Calculated properties

Compound, Case, Functional, Remark, Reaction energy ΔE for taking up the ligand [eV]
fluorinated (-111) facet of m-HfO2 carrying 18.3 F per square nanometre, "reaction Hf(hfac)* + F* + Hhfac(g) → Hf(hfac)2* + HF(g) at a top Hf atom (originally bonded to already come out onto the surface, 6.3 Å from its site, and has 6 F), rebuilt surface structure, A_cell = 1.31 nm²", r2SCAN+rVV10, "not checked against measurements; crowded by its periodic images; the surface has many rebuilt forms, and lower ones may exist; the surface is metastable, as it has a lower form", -0.98
amorphous Al2O3 with 7.2 F per nm², "reaction Al(Me2amd)2* + F* + H(Me2amd)(g) → Al(Me2amd)3* + HF(g) (Me2amd = N,N'-dimethylacetamidinate) at a top Al atom (originally bonded to 2 O and 2 F), 1.11 nm² cell", r2SCAN+rVV10, "not checked against measurements; crowded by its periodic images; one patch of a glass that a learned potential made; the surface is metastable, as it has a lower form", 0.86